First-principles data

[HSE06-D3(BJ)//r2SCAN+rVV10] Si(100)-(2×1):H with one H per dimer atom, etch step (*Si)2(*SiH)SiH + I(g) → (*Si)2(*SiH)Si• + HI(g) (I• taking H), 1.18 nm² cell (remark: its electronic state is in doubt; its k-points omit Γ, so the gap may be too wide; the saddle covers only part of the step): computed thin-slab band gap including surface states at the transition state = 0.55 eV
[r2SCAN+rVV10] α-cristobalite SiO2(101) slab terminated by 4.9 single Si–OH groups per nm² of surface, etch step (*O)3Ti(OH) + HCl(g) → (*O)3TiCl + H2O(g) (HCl replacing OH; Ti in place of the reacting Si atom), 1.63 nm² cell: computed electronic band gap of the thin slab prior to the step, with surface states included = 4.99 eV, computed electronic gap of the thin product slab (surface states included, no gas-phase products present) = 4.61 eV
[HSE06-D3(BJ)//r2SCAN+rVV10] Si0.5Ge0.5(100)-(2×1):H (one H per dimer atom), etch step (*Ge)(*GeH)(*Si)Si(OH) + H2O(g) → (*Ge)(*Si)Si(OH)2 + *GeH2 (H2O breaking the Si-Ge dimer bond), at the Si that starts bonded to O at 1.66, Si at 2.36, Ge at 2.40 and Ge at 2.46 Å, whose 2.46 Å bond breaks, 1.22 nm² cell (remark: its k-points omit Γ, so the gap may be too wide; one random arrangement of the alloy): computed electronic band gap of the thin slab prior to the step, with surface states included = 2.02 eV, vacuum-aligned HOMO level of the starting slab = -5.13 eV, energy of the lowest unoccupied state of the initial slab, referenced to vacuum = -3.11 eV, computed thin-slab band gap including surface states at the transition state = 2.01 eV, computed E_g of the thin slab with adsorbed products, surface states included = 2.11 eV
[HSE06-D3(BJ)//r2SCAN+rVV10] β-Si3N4(0001) with NH2 and NH coverages of 6.0 and 6.0 nm⁻², etch step (*N)2(*NH)SiF + NH3(g) → (*N)2SiF(NH2)···*NH2 (NH3 adding across the Si-N back bond (to *NH)), 1.50 nm² cell: computed electronic band gap of the thin slab prior to the step, with surface states included = 4.30 eV, vacuum-aligned HOMO level of the starting slab = -5.05 eV, energy of the lowest unoccupied state of the initial slab, referenced to vacuum = -0.74 eV, computed thin-slab band gap including surface states at the transition state = 4.11 eV, computed E_g of the thin slab with adsorbed products, surface states included = 4.14 eV
[HSE06-D3(BJ)//r2SCAN+rVV10] Ge(110), with one H on each top Ge atom, etch step (*Ge)(*GeH)2GeH + H2(g) → (*Ge)(*GeH)GeH2 + *GeH2 (H2 breaking the Ge-Ge chain bond), 1.36 nm² cell (remark: its k-points omit Γ, so the gap may be too wide): computed electronic band gap of the thin slab prior to the step, with surface states included = 2.47 eV, vacuum-aligned HOMO level of the starting slab = -5.13 eV, energy of the lowest unoccupied state of the initial slab, referenced to vacuum = -2.66 eV, computed thin-slab band gap including surface states at the transition state = 1.80 eV, computed E_g of the thin slab with adsorbed products, surface states included = 2.44 eV
[HSE06-D3(BJ)//r2SCAN+rVV10] pristine InP(110), reaction Ga(CH3)3(g) → Ga(CH3)2* + CH3* (dissociative adsorption; Ga(CH3)2 goes to the P atom and CH3 to the In atom) at two bonded surface atoms (bare In and bare P), 1.47 nm² cell (remark: its k-points omit Γ, so the gap may be too wide): computed thin-slab band gap with surface states for the starting surface = 2.37 eV, vacuum-referenced highest occupied level of the unreacted slab = -5.83 eV, E_LUMO of the slab vs. vacuum (before the step) = -3.46 eV, computed band gap of the thin slab at the transition state (surface states included) = 2.42 eV, computed thin-slab E_g including surface states in the adsorbed-product state = 2.40 eV